With r2SCAN, we obtain for GaNi₃Co₄ (I4/mmm) (biaxially strained by +1% in the (001) plane, cell otherwise fixed) a density of electronic states g(E) within roughly 0.2 eV on either side of the Fermi level of 0.818 states/eV per atom, an electron spin polarization in an energy window around EF of -64.38 % and a maximum site-projected spin moment of 1.852 Bohr magnetons.